Measurements on NiS (P63/mmc) find an ordered moment of 1.5 μB (for Ni, just below the first-order magnetic transition). r2SCAN+D4 gives rhombohedral nickel monosulfide a Ni spin magnetic moment ms of 0.29 μB.